Simulation summary

Crystal	Symmetry	System	Theory	Result	observed
GaAlO3	#31	ε_biax = +0.5% in the (001) plane	MACE-MPA-0 (machine-learned potential)	E_strain 0.382 meV/atom; average of the two in-plane principal stresses (tension taken as positive) 0.832 GPa	-
LiSr4Mg	I422	+1.5% biaxial strain in the (100) plane	optB88-vdW	electronic DOS in a window of about ±0.2 eV centered on the Fermi energy 1.028 states/eV per atom	-
ordered Sc0.5In0.5N	#166	-4.5% strain applied along the [0001] axis	optB88-vdW	E_strain 23.74 meV/atom; uniaxial stress (tension positive) -13.43 GPa	-
zinc-blende beryllium selenide	-	-2.4% strain applied along the [111] axis	rSCAN	E_strain 5.327 meV/atom; uniaxial stress (tension positive) -4.107 GPa	-
AsGa2AlN4	P-4m2	-	PET-OMAD-S (machine-learned potential)	formation energy from the elements -0.3 eV per atom	-
stannous oxide	#225	-	PET-OMat-S (machine-learned potential)	modulus of rigidity (Hill average) 33.00 GPa; polycrystalline Young's modulus (Hill) 89.21 GPa; elastic stiffness coefficient c11 153.6 GPa; elastic stiffness coefficient c12 73.36 GPa; elastic stiffness coefficient c44 28.95 GPa; ν (Hill average) 0.351	-
cubic perovskite barium titanium oxide	-	ε_biax = +2.4% in the (111) plane	GW (G0W0@PBEsol)	calculated band gap 2.8 eV	unstrained BaTiO3 (Pm-3m): band gap = 3.41 eV (thermal gap from high-temperature equilibrium conductivity (above 600 C), conductivity minimum vs PO2)
ordered Ba0.5Sr0.5Ti0.5Hf0.5O3	#82	-	GW (G0W0@PBEsol)	calculated band gap 4.3 eV	-